DFT results

| Crystal | Space group | Case | Theory | Remark | Result |
|---|---|---|---|---|---|
| Cu2Sb-type MnAlGe | - | Pd replacing Mn (Pd_Mn), site fraction 1/8 | r²SCAN+rVV10 | doubtful: it includes the strain energy of another functional's geometry | substitution energy 0.00 eV |
| In₄GaAl₃P₈ | No. 8 | Sn replacing Al (Sn_Al) (site 2 of 2), site fraction 1/6 | r2SCAN | - | calculated maximum gap around the Fermi energy 1.438 eV; calculated energy gap between occupied and unoccupied states 0.000 eV |
| La2Sn2O7 | Fd-3m | Cu substituting for Sn, 1 in 8 | BEEF-vdW | - | cell spin magnetic moment 0.999 μ_B; maximum local spin moment 0.367 μ_B |
| AgAuLiPO4 | I-4 | - | LDA | doubtful: it includes the strain energy of another functional's geometry | formation energy per atom -1.49 eV atom⁻¹ |
| InAl₆P₄As₃ | No. 160 | neutral P vacancy (V_P) (site 1 of 4), 42-atom host supercell, chemical potentials taken from the elemental phases | MACE-MPA-0 (machine-learned potential) | doubtful | formation energy 3.63 eV |
| Sr₂CeAu₆Ge₆ | No. 69 | - | SevenNet-l3i5 (machine-learned potential) | - | maximum zone-centre phonon frequency ω_max of the modelled cell 204.7 cm^-1; enthalpy of mixing ΔH_mix from the I4/mmm end members CeAu₂Ge₂ and SrAu₂Ge₂ 0.779 meV/atom |
| (100) NaNpCO₅ surface | No. 31 | 4.9 Å thick film | HSE06 | - | maximum local spin moment 2.131 μ_B |
| Al₂TaNbO₈ | No. 8 | - | HSE06 | - | lattice parameter along the a axis 12.12 Å; b-axis lattice constant 3.774 Å; cell length c 6.443 Å |